First-principles data

* filled skutterudite LaRu4As12 [Im-3]: r2SCAN density 7.67 g/cm³, energy above competing phases -20 meV/atom, cohesive energy 4.30 eV/atom, states at Fermi level 0.40 per eV per atom
* Lu2NiSb2 [P-4m2]: r2SCAN magnetic moment 0.0 μB/atom
* TaHf2Se6 [P-31m, trigonal]: r²SCAN+rVV10 volume 24 Å³/atom
* Be3ZnCd4S8 [Pc, monoclinic]: r²SCAN+rVV10 shear modulus 31 GPa, Young's modulus 82 GPa